MACE-MPA-0 (machine-learned potential) run on Al2CO in R-3m finished: volume per atom = 10.3 Å3/atom
AM05 run on CoNi3Cu2Sn2 in Fmmm, at 1.5 GPa finished: mean density of states in a window of roughly ±0.2 eV centred on E_F = 0.446 states/eV per atom
DFT (r2SCAN) run on AlC2PZr4 in P-6m2 finished: volume per atom = 16.6 Å3/atom
r2SCAN+D3(BJ) run on AuCdI3 in C2/m finished: K_0 = 21 GPa
DFT (r2SCAN) run on AgK2LiSeTe in I2_12_12_1 finished: lowest ω_opt(Γ) (< 0 if imaginary) = 47.17 cm-1
MS2 run on AlAu2 in Fm-3m finished: volume per atom = 18.2 Å3/atom
DFT (r2SCAN) run on CuW3 in Pm-3n, using the W3Al cell parameters finished: average nearest-neighbour interatomic distance = 2.562 Å, average of the 12 shortest interatomic distances from the Cu site = 2.782 Å
DFT (r2SCAN) run on NiAg7 in Fm-3m finished: electron-phonon resistivity at 300 K = 3.1 micro-ohm cm
RPA@r2SCAN run on SnGe3Si2N8 in R-3m finished: ΔH_f = -0.21 eV per atom
DFT-PBEsol run on CoIr3Sb4Se4 in R3 finished: second-order elastic constant C13 = 89.78 GPa, second-order elastic constant C33 = 240.9 GPa, second-order elastic constant C44 = 96.62 GPa, ν_H = 0.247, longitudinal sound speed in the polycrystalline material = 4.955 km s⁻¹, transverse sound velocity v_t of the polycrystalline aggregate = 2.872 km s⁻¹
DFT (r2SCAN) run on BeCd3S2Se2 in R3m, using the BeZn3S2Se2 cell parameters finished: average nearest-neighbour interatomic distance = 2.268 Å, average of the 4 shortest interatomic distances from the Cd site = 2.405 Å
DFT (r2SCAN) run on CdPb4STe4 in R-3m, under an applied pressure of 4 GPa finished: relative volume change = -6.997 %
DFT-PBEsol run on AlB2N2P in I-4m2, +3% uniaxial deformation along [110], cell otherwise fixed finished: computed E_g = 0.86 eV
PBEsol+SOC run on Ni7Ag in Fm-3m, on the lattice of Pd7Ag finished: magnetic moment = 0.59 μB/atom
hybrid DFT (HSE06) run on CuIr2Ta in I4/mmm, biaxially strained by +1.6% in the (001) plane finished: mean density of states in a window of roughly ±0.2 eV centred on E_F = 0.291 states/eV per atom, mean Fermi speed = 8.317 10⁵ m/s, strain energy = 4.117 meV per atom, average in-plane stress (σ_xx + σ_yy)/2 (tensile > 0) = 2.686 GPa
HISS run on CdPb4S3Se2 in I4mm, biaxially strained by +2.25% in the (110) plane finished: computed minimum vertical band gap = 1.416 eV, strain energy = 8.644 meV per atom, average in-plane stress (σ_xx + σ_yy)/2 (tensile > 0) = 2.097 GPa